DFT results

With r²SCAN, we obtain for the (0001) surface of rhombohedral B4C [R-3m] (ending in 3 B over C) a directionally averaged tensile surface stress of -0.9 N/m.
With r²SCAN, we obtain for the (001) surface of europium ruthenium germanide EuRu₂Ge₂ [I4/mmm] (top layer a half-occupied layer of Eu, then Ge) a directionally averaged tensile surface stress of 0.2 N/m.
With r²SCAN, we obtain for the (010) surface of Y2Rh3Ge5 [Ibam] (ending in Ge over Rh) a directionally averaged tensile surface stress of 1.2 N/m.
Calculations on the intermetallic Ti₃Rh₂In₃ (101̄0) surface [P6̄2m] (top layer a half-occupied layer of TiIn, then In) with r²SCAN yield a directionally averaged tensile surface stress of 1.5 N/m.
Calculations on the Tb₄N₂Se₃ (001) surface [C2/m] (top layer a half-occupied layer of Se, then Tb) with r²SCAN (remark: 4f levels left out) yield a directionally averaged tensile surface stress of 0.2 N/m.
Calculations on the NbS₃-HP (101) surface (top layer S, then a half-occupied layer of S and NbS) with r²SCAN+rVV10 yield a directionally averaged tensile surface stress of 0.4 N/m.
With r²SCAN+rVV10, we obtain for the (10-10) surface of BaAuP [P63/mmc] (ending in half a plane of Ba over AuP) a directionally averaged tensile surface stress of -0.3 N/m.
With r²SCAN, we obtain for the (101) surface of ZrMoGe [Pnma] (ending in ZrGe over Zr) a directionally averaged tensile surface stress of 0.7 N/m.
Calculations on the (110) surface of La3Co2B2N3 [I4/mmm] (ending in half a plane of Co over La3B2N3) with r²SCAN yield a directionally averaged tensile surface stress of 2.2 N/m.
With r²SCAN, we obtain for the intermetallic CaGa (001) surface [Cmcm] (top layer CaGa, then CaGa) a directionally averaged tensile surface stress of 0.8 N/m.
With r²SCAN, we obtain for the (110) surface of samarium cobalt silicide SmCoSi₂ [Cmcm] (top layer Sm, then Si) a directionally averaged tensile surface stress of 1.6 N/m.
Calculations on the (001) surface of barium copper silver antimonide BaCuAgSb₂ [P4/nmm] (top layer a half-occupied layer of Ag, then Sb) with r²SCAN+rVV10 yield a directionally averaged tensile surface stress of 0.1 N/m.
Calculations on the (001) surface of Y2Sc3Rh2 [C2/m] (ending in Sc over Rh) with r²SCAN yield a directionally averaged tensile surface stress of 0.5 N/m.
Calculations on the (101) surface of titanium antimonide TiSb₂ [I4/mcm] (top layer Sb, then Ti) with r²SCAN yield a directionally averaged tensile surface stress of 1.6 N/m.
Calculations on the (001) surface of K(H2SO4)(HSO4) [P21/c] (ending in H over O (out of KO2), half a plane of S2O2, 2 O, H, O, H, O, O, S, KO (out of KO2) and H) with r²SCAN yield a directionally averaged tensile surface stress of 0.1 N/m.
With r²SCAN, we obtain for the (001) surface of SrRh2B2 [Fddd] (ending in Rh over SrB2) a directionally averaged tensile surface stress of 0.4 N/m.